Computed values

PBEsol predicts that BaIn2Ir4Sn4 in No. 121 has a bulk modulus of 124 GPa.

DD-PBE0 predicts that neutral Te(Se) in AgLaSeTe in No. 14 (cell size N_atoms = 32) has a calculated widest band gap in the vicinity of the Fermi level of 1.112 eV and a calculated energy separation between the highest filled and lowest empty states of 1.112 eV.

r2SCAN predicts that a neutral As-on-Pt antisite (4-fold site) in BaPt2As2 in I4/mmm (30-atom cell) has a density of states N(E) averaged over approximately EF ± 0.4 eV of 0.342 states/eV per atom.

SOGGA11 gives Sn(Sb) (next to 2 Se and 4 Te) in Ge2Sb2SeTe4 in No. 8 (sublattice concentration 1/8) a calculated energy separation between the highest filled and lowest empty states of 0.000 eV.

GW (G0W0 from r2SCAN) gives neutral V(P) (site 2 of 2) in Al7As3P4 in No. 1 (cell size N_atoms = 28) a calculated widest band gap in the vicinity of the Fermi level of 0.690 eV and a calculated energy separation between the highest filled and lowest empty states of 0.509 eV.

HSE06 gives ClH2K3 in No. 164 a unit cell dimension a of 4.191 Å, a unit-cell edge length c of 10.31 Å, a mass per unit volume of 1.639 g/cm³, a mean NN distance of 2.937 Å and an average distance from Cl to its 6 nearest neighbors of 3.102 Å.

PBEsol gives Mn3As in P21/m (remark: doubtful: it relaxed to a cell whose proportions differ from the given one's by over 8%) a density of states N(E) averaged over approximately EF ± 0.4 eV of 0.736 states/eV per atom and a largest atomic spin magnetic moment of 2.907 Bohr magnetons.

vdW-DF-C09 gives AlMnSi(110) surface in No. 107 (thickness t = 8.5 Å) a net spin moment of 0.33 μB per atom.

HSEsol predicts that Cd(Zn) in Co2Y2Zn in No. 127 (sublattice concentration 1/6) (remark: doubtful: the cell isn't fully relaxed) has a density of states N(E) averaged over approximately EF ± 0.4 eV of 0.489 states/eV per atom, a spin polarisation of the electronic states near the Fermi level of -13.58 %, a net spin magnetic moment per cell of 11.35 Bohr magnetons and a largest atomic spin magnetic moment of 1.688 Bohr magnetons.

HSE06+BSE predicts that BaN2Si in No. 122 has an optical reflectivity at a wavelength of 589 nm of 18.16 % and a refractive index at 589 nm of 2.485.

r2SCAN+SOC predicts that C substituting for N in Hf2ZrAgN in P2/m (1 in 6) (remark: doubtful: it includes the strain energy of another functional's geometry) has a ΔE_sub of 1.71 eV.

PBEsol gives a (110) film of MnAu2Zn (about 9 Å thick, with Ag for the outermost Au) (remark: doubtful) a spin polarisation of the electronic states near the Fermi level of -22.98 %.

rMS-RPBEl predicts that the (11-20) surface of InGa4As2Sb3 in R3m (8.5 Å film) has a calculated band gap of 0.89 eV.

r2SCAN+rVV10 predicts that a neutral Ca-on-Ag antisite (next to 5 Ag, 3 Ca and 4 Zn) in Ca2Ag5Zn5 in Pmmm (24-atom cell) has a density of states N(E) averaged over approximately EF ± 0.4 eV of 0.404 states/eV per atom.

PBEsol predicts that NpOs2Si2(100) surface in No. 139 (thickness t = 6.2 Å) has a mean NN distance of 2.498 Å, a film thickness measured between the outermost atomic centers of 4.305 Å and a shortest nearest-neighbor distance of 2.293 Å.

r2SCAN predicts that the (010) surface of BiMnSe3 in P21/m (3.6 Å film) has a largest atomic spin magnetic moment of 3.774 Bohr magnetons.

LDA gives Bi3ScSe6(010) surface in No. 11 (thickness t = 4.0 Å) a valence band maximum below the vacuum level of 5.75 eV.

r2SCAN predicts that neutral C(i) in Cu8Ir in No. 139 (Ir-rich environment, 27 atoms per supercell) has a ΔEf of 0.79 eV.

LDA predicts that I3OW in No. 136 has a density of states N(E) averaged over approximately EF ± 0.4 eV of 0.682 states/eV per atom.

HSE06 predicts that As substituting for S in KHS in Cmcm (1 in 8) has a ΔE_sub of 2.62 eV.

PBEsol predicts that KLi2SbSe4 in No. 121 has an elastic Debye temperature θD of 193.4 K.

r2SCAN gives In2Ga2PSb3 in Amm2 a unit cell dimension a of 4.345 Å, a lattice parameter b of 8.768 Å and a unit-cell edge length c of 12.42 Å.

r2SCAN predicts that Bi(Mn) in Ge2MnTe4 in No. 166 (sublattice concentration 1/4) has a density of states N(E) averaged over approximately EF ± 0.4 eV of 0.390 states/eV per atom, a spin polarisation of the electronic states near the Fermi level of 39.88 %, a net spin magnetic moment per cell of 10.55 Bohr magnetons and a largest atomic spin magnetic moment of 4.097 Bohr magnetons.

r2SCAN+SOC predicts that AlCaGaZn2(100) surface in No. 119 (thickness t = 6.1 Å) (remark: doubtful: it includes the strain energy of another functional's geometry) has a γ_surf of 1.09 J/m2.